formula & space group & case & theory & remark & result \\
\hline
SiH(NMe2)3 adsorbed on bare C54-TiSi2(001) & - & molecular adsorption, coverage 0.64 nm⁻² & r2SCAN+rVV10 & not checked against measurements; the thin slab distorts; the surface is metastable, as it has a lower form & adsorption energy (negative if bound) -1.31 eV \\
an adatom of K on free-standing monolayer 2H-WS2 & - & - & HSE & a carrier spreads over the cell; such sites, shapes and spins missed their lab check & M_tot (spin only, q = 0) 1 Bohr magnetons; nearest-neighbor distance of the K atom (to S) in the 0 charge state 3.13 Å; vertical distance of K above the outermost atomic plane, charge 0 2.51 Å; Bader charge on K (q = 0) 0.91 e \\
perovskite SrHfO3 & - & (001) film at +1% biaxial strain, space group Pnma, pseudocubic axes a ≤ b & r2SCAN+rVV10 & not checked against measurements & unit cell parameter a 4.116 Å; unit-cell edge length b 4.116 Å; c lattice parameter 4.047 Å; formula unit volume V_fu 68.57 Å³; average cation–anion–cation bond angle between linked octahedra 158.0 ° \\
the reaction Ir(acac)3* → Ir(acac)2* + acac* on Ir(111) precovered with 1.2 acac per nm² & - & 1.61 nm² cell, acac: acetylacetonate & harmonic transition-state theory on RPBE//rev-vdW-DF2 & the barrier may be far too high, as the path may not begin at the reactant's lowest pose; DFT didn't follow the whole path; may be too fast, as any rise to the separated fragments isn't counted; the reactant is unbound in this method, so this means little & log10 k_fwd (s⁻¹) at 200 °C -0.3; log10 k_fwd (s⁻¹) at 300 °C 2.2; log10 k_fwd (s⁻¹) at 400 °C 3.9 \\
an extra Li atom in amorphous SiO2 of low density & - & charge +1, mean over cells & HSE06 on r2SCAN geometries & not checked against measurements; the glass is a bond-switching model & energy barrier to migrate 10 Å from the most stable site 0.64 eV \\
gaseous Ir(C5Me5)(C2H4)2 & - & name: bis(ethylene)(pentamethylcyclopentadienyl)iridium & ωB97M-V//ωB97X-D3(BJ) & - & C 2p character of the orbital vacated on vertical ionization 77 %; Ir 5d character of the orbital vacated on vertical ionization 12 %; H 1s character of the orbital vacated on vertical ionization 8 %; r_rms (ionized orbital, vertical ionization) 2.3 Å \\
AlEt3 adsorbed on bare anatase TiO2(101) & - & coverage 0.86 per nm², reacted: split into AlC4H10 (on O and Ti) and C2H5 (on O), 1 Al-C bond opened & RPBE-D3//r2SCAN+rVV10 & not checked against measurements; electrons probably enter the slab's conduction band, so it's sensitive to the cell and method; counts from the monomer, though the vapour can be largely dimers; other products may be lower & reactive adsorption energy from the gas (negative if exothermic) -2.15 eV \\
Al2O3 & - & knocked-on oxygen atom, corundum-type, single 56.3 eV recoil event in a cell of 190 atoms at 0 K, primary knock-on atom bonded to 4 Al, launched ~3° off [10-10] and 39° off the vector to a bonded neighbour, aimed to miss the O atom 2.9 Å ahead by 0.2 Å & r2SCAN molecular dynamics & - & kinetic energy of the primary knock-on atom at 312.95 fs 0.13 eV \\
θ-TaN & P-6m2 & r2SCAN structure & r2SCAN + Boltzmann transport with a constant mean free path & not checked against measurements; its Fermi surface is small, so slight doping could change this greatly & transverse orbital magnetoresistance ratio averaged over three axes for field times mean free path of 100 T nm 2.1 %; transverse orbital magnetoresistance ratio averaged over three axes for field times mean free path of 1000 T nm 140 %; relative resistivity change from orbital motion in a longitudinal magnetic field, averaged over three axes at Bℓ = 100 T nm 0.030 %; relative resistivity change from orbital motion in a longitudinal magnetic field, averaged over three axes at Bℓ = 1000 T nm 0.60 % \\
O vacancy near the interface of SiO2 on polar 4H-SiC surfaces & - & 0.9 Å into the amorphous SiO2 from interface 1, the Si face, (0001), of 4H-SiC against SiO2, total charge 0, reaction: Si-Si + H2 → Si-H + H-Si & RPBE & one path at one site in one model; may include a change elsewhere in the stack; not checked against measurements & forward energy barrier 1.41 eV; reverse reaction barrier 2.12 eV; energy of reaction (final minus initial state) -0.70 eV \\
amorphous 1:3:6 indium-gallium-zinc oxide & - & O atom (bonded to 1 Ga and 3 Zn at 1.84 to 2.08 Å), undefected host, quenched structure no. 1 & HSE06 on r2SCAN geometries & such values missed their lab check; a learned potential made the glass & NQCC C_Q for ¹⁷O -1.43 MHz \\
InGaZnO4 & P2/m & interstitial H next to interstitial O, Ga and Zn ordered in rows, charge +1, on the O site with 1 Ga at 1.94 Å and 3 In at 2.21 to 2.23 Å & r²SCAN & such values missed their lab check, which had only other elements & initial-state Zn 2p BE shift vs. pristine bulk (one atom, 4.1 Å from defect center) 0.65 eV \\
β-ZrF4(100) surface & - & reaction ZrI2* + F* + SiI4(g) → ZrI3* + SiFI3(g) at a top Zr atom (originally bonded to 6 F), surface unit cell of 1.54 nm² & rev-vdW-DF2//r2SCAN+rVV10 & not checked against measurements & ligand-uptake reaction energy 0.85 eV \\
dissociative electron ionisation of an isolated GeCl(NH2)3 molecule giving neutral Ge(NH2)3, Cl⁺ and 2 outgoing electrons & - & - & r2SCAN-D4//ωB97X-D3(BJ) & not checked against measurements & thermochemical reaction threshold ΔE(0 K) 17.17 eV \\
α-cristobalite SiO2(101) with 4.9 single silanols per nm² & - & reaction O-Co(C5H5)* + H2O + H2O → O-Co(OH)* + CpH + H2O (co-reactant's ligand exchange; following O-H* + CoCp2 → O-Co(C5H5)* + CpH; the grafted Co is bonded to one O and one OH of the surface), 1.63 nm² cell & RPBE//r2SCAN+rVV10 & not checked against measurements; the reference surface isn't in its lowest form; the reference surface relaxed to a lower form & adsorption energy of both molecules together, before reaction, negative if bound -0.80 eV; reaction energy after desorption of the gaseous product, relative to the separated reactants 0.40 eV; reaction energy to the adsorbed product state, referenced to the separated reactants, before desorption -0.35 eV; energy required to desorb both gaseous products 0.75 eV \\
AlN:Zn,V (25 and 12.5 cat%, respectively), layered hexagonal structure with the layers fixed flat & - & stress-free, Al30Zn12V6N48 SQS supercell, one configuration & DFT-LDA & not checked against measurements & a lattice parameter 3.290 Å; c-axis lattice constant 4.265 Å \\
Rh(CH2CHCH)(CO)2 adsorbed on RhSi(011) (MnP type, b < a < c setting) with Si termination & - & - & rev-vdW-DF2 & - & nearest surface Si distance from adsorbate Rh 2.45 Å; minimum Rh-Rh bond length between adsorbate and surface 2.73 Å; nearest surface Si distance from adsorbate C 1.90 Å; nearest surface Rh distance from adsorbate C 2.10 Å; longest Rh-C bond length in the adsorbate 2.35 Å; largest C-C bond length inside the adsorbate 1.52 Å \\
Pt in place of one Al atom 4.4 Å below the Al/Ir-terminated IrAl(110) surface & - & - & BEEF-vdW on rescaled rev-vdW-DF2 geometries & the same calculation in rev-vdW-DF2 missed its lab check on pure metals & ΔE_sub (Pt from Pt(s), Al to Al(s)) 3.39 eV \\
the reaction Mo(NH)Br2* → MoBr2* + NH* on Mo/N-terminated β-Mo2N(001) & - & - & rev-vdW-DF2 & this method missed its lab check; the saddle has no imaginary mode on a rigid slab & activation energy from the adsorbed reactant 0.73 eV \\
amorphous 2:1:1 indium-gallium-zinc oxide & - & O atom (bonded to 3 In and 1 Zn; 3.06 Å from the defect) at an O vacancy (charge +2; the missing O was bonded to 2 In and 2 Ga; nearest metals In at 2.2 Å, In at 2.5 Å, Ga at 2.5 Å, Ga at 2.6 Å and In at 3.0 Å) & r²SCAN & such values missed their lab check; a learned potential made the glass; includes a lasting rearrangement of the glass & NQCC C_Q for ¹⁷O 2.62 MHz; η (EFG) 0.44 \\
ScAl3 & Pm-3m & interstitial I, most stable site, I takes a site of Al and pushes that atom out, I next to 10 Al and 4 Sc, host Al displaced off the lattice sites, I taken from I2 gas & r2SCAN+rVV10 on rescaled r2SCAN geometries & not checked against measurements; the small cell strains the interstitial, raising its energy & solution energy E_sol excluding zero-point energy 5.35 eV; solution energy including r2SCAN zero-point energy 5.37 eV \\
hexagonal GaN & - & substitutional Cr impurity at the Ga site, +1 charge state, spin-1, near-C_3v symmetry & DD-PBE0 on HSE06 geometries & - & N↑ − N↓ summed over all Cr atoms 1.97 electrons; N↑ − N↓ summed over all Ga atoms 0.09 electrons; N↑ − N↓ summed over all N atoms -0.06 electrons \\
P42/nmc-phase ZrO2 with 6.25% La and 6.25% Y cation substitution, compensated by vacancies on 3.12% of the O sites & - & stress-free, Zr28La2Y2O62 SQS supercell, one configuration & HSE06 on r2SCAN+rVV10 geometries & the same calculation in r2SCAN+rVV10 missed its lab check; the polar phase is strongly distorted & relative energy with respect to the ferroelectric Pca2_1 phase -25.6 meV per formula unit \\
zinc-blende SiGe & F-43m & vacancy of Si, an ordered alloy, charge -3, spin 1/2, about C2v symmetry, nucleus: Ge with 4 Si at 2.40 to 2.41 Å, 4.16 Å from the atom with the most spin, mean of 4 alike & r2SCAN on HSE06 geometries & - & spin density integrated over the atom's Voronoi cell 0.017 electrons \\
gaseous Ir(C5Me5)(cod) & - & name: (1,5-cyclooctadiene)(pentamethylcyclopentadienyl)iridium & binary-encounter-Bethe (BEB) theory on Hartree-Fock orbitals with an ωB97M-V threshold & not checked against measurements; Hartree-Fock's electronic state may differ from DFT's & k_ion (Maxwellian electrons, k_BT = 2 eV) 2.2e-15 m³/s; k_ion (Maxwellian electrons, k_BT = 3 eV) 1.3e-14 m³/s; k_ion (Maxwellian electrons, k_BT = 5 eV) 7.2e-14 m³/s; k_ion (Maxwellian electrons, k_BT = 10 eV) 3.5e-13 m³/s \\
amorphous In-Zn-O with In:Zn = 5:1 & - & O atom (bonded to 3 In and 1 Zn; 3.88 Å from the defect) at interstitial H (charge +1; as a hydroxyl; nearest metals In at 2.6 Å, In at 2.7 Å, In at 2.9 Å, In at 3.0 Å and In at 3.2 Å) & HSE06 on r2SCAN geometries & such values missed their lab check; a learned potential made the glass & NQCC C_Q for ¹⁷O -3.63 MHz \\
the aqueous conversion of [Mn(HO2)2(H2O2)(OH)(H2O)2] (octahedral, quintet, ligand bound by 2 O and 1 OH, protonated at O ×3 and coordinated O) to [Mn(HO2)3(H2O)2] (square pyramidal, quintet, ligand bound by 3 O, protonated at O ×3) & - & balanced by liquid water; ligand, in any protonation state: peroxide & ωB97M-V/SMD//B3LYP-D4 with no outer waters & not checked against measurements & standard Gibbs free energy change at 25 °C -4.5 kJ mol⁻¹ \\
4H-SiC & - & interstitial N neighboring interstitial H, 4H polytype, charge +1, Cs symmetry, local vibrational mode: the highest of 5, mainly a stretch of C-H & PBEsol at r2SCAN's lattice & - & harmonic wavenumber 2836 cm⁻¹ \\
H interstitial close to the Si(110)/SiO2 interface & - & interface 2, 0.0 Å deep in Si, 1 bonded O neighbours when charged +1, 1 bonded Si when charged -1 & HISS & one site in one model; a metastable level in HSE06; its depth differs with its charge; the same calculation in HSE06 missed its lab check & ε(+1/0) − E_VBM, Si 1.36 eV \\
reaction CH* → C* + H* on Si-terminated hexagonal MoSi2(10-11) & - & - & harmonic transition-state theory on RPBE//rev-vdW-DF2 & - & log10 k_fwd (s⁻¹) at 200 °C -3.3; log10 k_fwd (s⁻¹) at 300 °C -0.4; log10 k_fwd (s⁻¹) at 400 °C 1.6; log10 of the reverse rate constant in s⁻¹ at 300 °C, per site at unit coverages 1.1 \\
gas-phase reaction SiPh(OMe)3 → SiHPh(OMe)2 + HCHO & - & - & CCSD(T)//PBE0-D3(BJ) & not checked against measurements & one-step activation enthalpy at 298 K 313.9 kJ mol⁻¹ \\
gas-phase dissociative ionization e⁻ + SiH2(tBu) → SiH2⁺ + tBu + 2 e⁻ & - & - & r2SCAN-D4//ωB97X-D3(BJ) & not checked against measurements & thermochemical reaction threshold ΔE(0 K) 11.29 eV \\